Simulation summary

Crystal	Symmetry	Functional	Remark	Formation energy [eV/atom]
MgLaPt2Al2	P-3m1	RPA@r2SCAN	-	-0.94
Cr2GeMo	Ama2	MS2	doubtful: it includes the strain energy of another functional's geometry	-0.02
AsCo2MgP	Cm	r2SCAN+rVV10	doubtful: it includes the strain energy of another functional's geometry	-0.38
TaNb2Si2	P4/mbm	r²SCAN	-	-0.69
Ge3Ti2	C2/m	GGA-PBEsol	-	-0.49
BaGa2Zn	Cmcm	GGA-PBEsol	-	-0.38
Cu4LuYZr6	I4mm	LDA	doubtful: it includes the strain energy of another functional's geometry	-0.09
BCu2GaSe4	Ama2	HSE	doubtful: it includes the strain energy of another functional's geometry	-0.38
RuBi2O6	C2/m	WC	doubtful: it includes the strain energy of another functional's geometry	-1.17
Cu3LaSb2	P-3m1	LDA	doubtful: it includes the strain energy of another functional's geometry	-0.36
GeNO2Sc	I212121	HSE	-	-1.84
HgMgS3Zn	P3m1	LDA	-	-0.90
CsLuCdS3	Cmcm	optB88-vdW	-	-1.63
scandium monotelluride (ScTe)	P63/mmc	PET-OMAD-S (machine-learned potential)	-	-1.23
CsNaO4PTl	I-4	LDA	doubtful: it includes the strain energy of another functional's geometry	-2.08
carbon diselenide (CSe2)	Pa-3	HSE	doubtful: it includes the strain energy of another functional's geometry	1.78
Co3Fe12Ni	Pm-3m	SOGGA	-	0.00
Al4MgSe8Zn	R3m	r2SCAN+D3(BJ)	doubtful: it includes the strain energy of another functional's geometry	-0.98
BaCuO6Te	P-31c	GGA-PBEsol	-	-1.36
BiGd4S4Sb	P4/mmm	HSE	doubtful: it includes the strain energy of another functional's geometry	-1.41
O2Rb5RhTe	P4/mmm	r²SCAN	-	-1.15
OSn3Zr	Pm-3m	MACE-MPA-0 (machine-learned potential)	-	-0.53
ZnIr2Ge	Fm-3m	LDA	doubtful: it includes the strain energy of another functional's geometry	-0.20
GaIn2P3	Immm	r²SCAN	-	-0.04